Calculated properties

r2SCAN ΔSCF on r2SCAN+rVV10 geometries gives an N atom (in a molecule with no bond to the surface; bonded to C and Mo; one of 2 alike) of intact adsorbed Mo(NtBu)2(NMe2)2 on trimethylsilylated α-cristobalite SiO₂(101) (2.4 OSiMe3/nm², 2.4 OH/nm²) (surface concentration Γ = 0.61 nm⁻²) (remark: its lab check passed, but had no case like this; one of several forms of this termination) a binding energy Eb of the nitrogen 1s level with respect to the vacuum level of the surface without adsorbates (calibrated to one measured line) of 401.31 eV.
LAK on r2SCAN geometries gives an In atom (neighbours O at 2.04, 2.05, 2.08 and 2.13 Å; nearest metal Ga at 3.12 Å; 5.6 Å from the defect) at an O vacancy (charge +1; the missing O was bonded to 1 In and 2 Ga; nearest metals Ga at 2.0 Å, In at 2.0 Å, Ga at 2.5 Å, Ga at 3.0 Å and Ga at 3.4 Å) in amorphous In-Ga oxide (In:Ga = 1:2) (remark: a learned potential made the glass; this form is never the stable one in HSE06) a s-like net spin within the atom's PAW radius of 0.002 electrons, a p-electron spin moment of the atom within its PAW sphere of 0.001 electrons and a local d spin magnetization in the PAW sphere of 0.001 electrons.
r²SCAN gives B at an interstitial site (Bᵢ) in Si (charge state -1) (remark: rough, as its electronic state depends on the k-points) a distance between B and its nearest Si neighbour of 1.93 Å, a B–Si stretching force constant for the nearest Si atom of 12.0 eV/Å², a d(B–Si) for the 2nd closest Si atom of 2.00 Å, a B–Si stretching force constant for the 2nd nearest Si atom of 9.6 eV/Å², a d(B–Si) for the 3rd–4th nearest Si atoms of 2.07 Å and a radial force constant per pair for the 3rd to 4th shortest B–Si distances of 5.3 eV/Å².
HSE06 gives the complex formed by an Y-on-Hf substitution and an Y-on-Hf substitution (Y(Hf)–Y(Hf)) in m-HfO₂ (charge -1, spin 1/2, about C1 symmetry, nucleus: Hf with 7 O at 2.05 to 2.21 Å, 2.09 Å from the atom with the most spin) (remark: a lower, rearranged state exists; the isotropic part lacks core polarization) a ¹⁷⁷Hf Fermi contact hyperfine interaction of -21.8 MHz and a ¹⁷⁷Hf anisotropic hyperfine parameter b (A∥ = a + 2b) of -0.80 MHz.
LAK on r2SCAN geometries predicts that an In atom (neighbours O at 2.05, 2.07, 2.14, 2.16 and 2.20 Å; nearest metal Zn at 3.04 Å; 5.11 Å from the defect) at an O vacancy with one H 2.5 Å away (charge 0; as H on metal; the missing O was bonded to 1 Ga and 2 Zn; the metals nearest to the vacant site are Ga at 1.7 Å, Zn at 1.8 Å, Zn at 2.2 Å, Ga at 3.5 Å and Zn at 3.6 Å) in low-density amorphous InGaZnO₄ (5.24 g/cm³) (remark: not checked against measurements; a learned potential made the glass; the isotropic part lacks core polarization; this form is never the stable one in HSE06) has an isotropic hyperfine interaction with the indium-115 nucleus of 44.3 MHz, a weakest principal hyperfine coupling to the indium-115 nucleus of 41.2 MHz, a principal ¹¹⁵In hyperfine coupling constant of intermediate magnitude of 41.9 MHz and a ¹¹⁵In hyperfine coupling tensor principal component (largest in magnitude) of 49.7 MHz.
r2SCAN-D4/SMD//B3LYP-D4 with no outer waters gives the aqueous conversion of [WO2(H2PO4)2(OH)(H2O)]⁻ (distorted octahedral, singlet, ligand bound by 2 phosphoryl O, protonated at phosphoryl O ×4) to [WO(HPO4)(H2PO4)(OH)2]⁻ (octahedral, singlet, ligand bound by 3 phosphoryl O, protonated at phosphoryl O ×3) (balanced by liquid water; ligand, in any protonation state: phosphate) (remark: not checked against measurements) a standard Gibbs free energy change at 25 °C of 26.2 kJ/mol.
HSE06 on r2SCAN geometries gives an O atom (bonded to 3 Ga at 1.82 to 1.98 Å) (the lower in coupling of 2 such) in amorphous Ga2O3 (defect-free, quenched sample 5) (remark: such values missed their lab check; a learned potential made the glass) a ¹⁷O quadrupole coupling constant (C_Q) of 4.73 MHz.
r²SCAN predicts that a Ga atom (bonded to 5 O at 1.83 to 2.17 Å) in amorphous indium gallium oxide with an atomic In:Ga ratio of 1:5 (non-defective cell, melt-quench realization 7) (remark: such values missed their lab check; a learned potential made the glass) has a C_Q(⁷¹Ga) of 20.0 MHz and a quadrupole asymmetry parameter η of 0.75.
HSE06+D3(BJ)//r2SCAN+rVV10 predicts that a 6-atom Mg cluster on monolayer MoSe2 (lowest form found, unreacted with the surface) (remark: the same calculation in r2SCAN+rVV10 missed its lab check; a larger cell may hold a lower, longer shape; rests on an intact structure that is metastable against reacting with the surface) has a binding energy per atom relative to isolated adatoms (positive = bound) of 0.48 eV, a cluster binding energy per atom with respect to atoms in vacuum (> 0 if bound) of 0.98 eV and a ΔE of fission into supported clusters of size 4 and 2 of 0.88 eV.
PBEsol predicts that 5-atom Ta cluster on the Rh(111) surface (lowest-lying isomer found, unreacted with the support) (remark: the same calculation in r2SCAN+rVV10 missed its lab check) has a binding energy per atom relative to isolated adatoms (positive = bound) of -0.22 eV, an energy cost of splitting off one atom as an isolated adatom of -0.06 eV, a formation energy per atom relative to the bulk metal of 0.45 eV, a cluster binding energy per atom with respect to atoms in vacuum (> 0 if bound) of 8.48 eV and a ΔE of fission into supported clusters of size 3 and 2 of 0.15 eV.
r2SCAN on HSE06 geometries predicts that the complex formed by a N-on-O substitution and a N-on-O substitution (N(O)–N(O)) in MgO (charge -1, spin 1/2, about D2h symmetry, nucleus: O with 6 Mg at 2.07 to 2.11 Å, 3.02 Å from the atom with the most spin, mean of 4 alike) (remark: in a test radical the isotropic part was over 25% off the all-electron value) has a ¹⁷O isotropic hyperfine coupling constant of 1.27 MHz and a ¹⁷O anisotropic HFCC A_aniso (A∥ = A_iso + 2A_aniso) of -0.07 MHz.
r²SCAN predicts that an O atom (bonded to 2 Ga and 2 Zn; 3.20 Å from the defect) at an O vacancy holding two H (charge +2; as one H on metal and a hydroxyl; the missing O was bonded to 2 Ga and 1 Zn; nearest metals Ga at 1.7 Å, Ga at 1.9 Å, Zn at 2.3 Å, Zn at 2.7 Å and Ga at 3.4 Å) in amorphous Ga-Zn oxide (Ga:Zn = 1:1) (remark: such values missed their lab check; a learned potential made the glass) has a ¹⁷O quadrupole coupling constant (C_Q) of -2.52 MHz and a quadrupole asymmetry parameter η of 0.69.